Calculated properties

DFT (LDA) gives Zn2SeTe (R-3m, rhombohedral) a theoretical density of 7.110 g/cm³, a ⟨dNN⟩ of 2.665 Å, an a-axis length of 3.782 Å, a lattice parameter c of 19.08 Å and an average Zn-site bond length (6 nearest neighbors) of 2.703 Å.
DFT-PBEsol gives Hf2ZrCN2 (I4/mmm, tetragonal) a theoretical density of 11.45 g/cm³, a ⟨dNN⟩ of 2.260 Å, an a-axis length of 3.213 Å, a lattice parameter c of 13.71 Å and an average Zr-site bond length (6 nearest neighbors) of 2.295 Å.